Computed values

## TaV3P4 (space group Cm)
DFT-PBEsol results
mean distance from V to its 6 nearest neighbours: 2.392 Å

## TaVNbWO8 (space group Imm2)
DFT-PBEsol results
mean distance from V to its 6 nearest neighbours: 1.944 Å